crystal; case; method; remark; screening function of the repulsive pair potential at 1.2 Å; screening function of the repulsive pair potential at 1.3 Å; screening function of the repulsive pair potential at 1.4 Å; screening function of the repulsive pair potential at 1.5 Å; screening function of the repulsive pair potential at 1.6 Å; screening function of the repulsive pair potential at 1.8 Å
an isolated pair of neutral Cu and Kr atoms; lowest electronic state found, the interaction energy over the bare nuclei's repulsion; scalar-relativistic r²SCAN; not checked against measurements; 0.00351; 0.00244; 0.00168; 0.00114; 0.000764; 0.000329